| Crystal | Space group | Method | Result |
|---|---|---|---|
| tetragonal Hf-Pd-In compound Hf8Pd3In | No. 123 | r2SCAN | E_form -0.44 eV atom⁻¹ |
| orthorhombic Ba-Ca-Zn compound BaCa2Zn | No. 71 | r2SCAN | calculated band gap Eg 0.00 eV |
| Ba8Zn2In3 | P2/m | r2SCAN | E_form -0.29 eV atom⁻¹ |
| hexagonal UCuGe (uranium copper germanide) | No. 187 | r2SCAN | electric field gradient Vzz at Cu 5.43 ×10²¹ V/m²; η of the EFG at Cu 0.05; modulus of the copper nuclear quadrupole coupling e²Qq/h 28.9 MHz; maximum copper nuclear quadrupole resonance (NQR) frequency 14.4 MHz; electric field gradient Vzz at Ge -0.64 ×10²¹ V/m²; η of the EFG at Ge 0.88 |
| C16H17ClN2O3 | P-1 | r2SCAN+rVV10 | E_form -0.24 eV atom⁻¹ |
| orthorhombic Sr-Pt-Au-In compound SrPtAu2In | No. 44 | r2SCAN | elastic stiffness constant C11 88.0 GPa; elastic stiffness constant C12 67.9 GPa; elastic stiffness constant C13 79.3 GPa; elastic stiffness constant C22 100 GPa; elastic stiffness constant C23 80.7 GPa; elastic stiffness constant C33 137 GPa |
| cubic Cs2RbZnF6 (cesium rubidium zinc fluoride) | No. 225 | r2SCAN | average spin moment per Zn atom including induced moments 1 Bohr magnetons |
| Sc3MgGa2 | P-3m1 | r2SCAN | density of states at the Fermi level 0.57 per eV per atom |